1. Ti2CO (space group R-3m): DFT-LDA (remark: without LO-TO splitting) highest optical phonon frequency at Γ 713 cm^-1